hybrid DFT (HSE06) predicts that Hf on Si's site near the interface of pseudomorphic Si0.75Ge0.25 on Si(001) (2.1 Å into the Si0.75Ge0.25 from interface 1, at a site bonded to 4 Si) (remark: one site in one model; one charge is only metastable; includes a wider rearrangement of the stack; includes rebonding) has a ΔQ (+2/0) of 22.1 amu^½ Å.
DD-r2SCAN predicts that the N interstitial (N<sub>i</sub>) in monoclinic ZrO<sub>2</sub> (net spin 0 μB at charge +5 and 1 μB at charge +4, in a metastable form at charge +5) (remark: one charge is never the lowest (negative U); an unsure charge correction) has a ΔQ (+5/+4) of 2.38 amu^½ Å and a ΔR<sub>max</sub> between charge states +5 and +4 of 0.28 angstrom.
hybrid DFT (HSE06) predicts that Al on Zn's site next to interstitial O in InGaZnO4 [P2/m] (with its cations ordered, net spin 0 μB at charge +1 and 1 μB at charge 0, in a metastable form at charge +1) (remark: one charge is never the lowest (negative U)) has a ΔQ (+1/0) of 4.71 amu^½ Å and a ΔR<sub>max</sub> between charge states +1 and 0 of 0.61 angstrom.
DFT (r2SCAN) gives Sc on Hf's site in HfZrO4 [Pc] (net spin 2 μB at charge +1 and 1 μB at charge 0) (remark: the same atoms are lower as another defect; one charge would lose its carrier to a band) a ΔQ (+1/0) of 2.12 amu^½ Å and a ΔR<sub>max</sub> between charge states +1 and 0 of 0.13 angstrom.
DD-r2SCAN gives a Hf atom occupying an Y lattice site (HfY) in cubic Y<sub>2</sub>O<sub>3</sub> (on the Y site with 6 O neighbours at a mean 2.28 Å, net spin 1 μB at charge 0 and 0 μB at charge -1, in a metastable form at charge -1) a ΔQ (0/-1) of 2.16 amu^½ Å and a ΔR<sub>max</sub> between charge states 0 and -1 of 0.11 angstrom.
HISS gives Si on Ge's site next to interstitial H in diamond-cubic Ge [Fd-3m] (net spin 0 μB at charge +1 and 1 μB at charge 0) (remark: one charge is never the lowest (negative U)) a ΔQ (+1/0) of 1.39 amu^½ Å and a ΔR<sub>max</sub> between charge states +1 and 0 of 0.09 angstrom.
DFT (r2SCAN) predicts that a H–vacancy defect pair (H<sub>i</sub>–V<sub>Si</sub>) in β-Si<sub>3</sub>N<sub>4</sub> (net spin 1 μB at charge -2 and 0 μB at charge -3) (remark: one charge is never the lowest (negative U)) has a ΔQ (-2/-3) of 1.05 amu^½ Å and a ΔR<sub>max</sub> between charge states -2 and -3 of 0.12 angstrom.
DD-r2SCAN gives Rh on Sn's site in rutile SnO2 [P42/mnm] (net spin 1 μB at charge 0 and 0 μB at charge -1) a ΔQ (0/-1) of 0.99 amu^½ Å and a ΔR<sub>max</sub> between charge states 0 and -1 of 0.08 angstrom.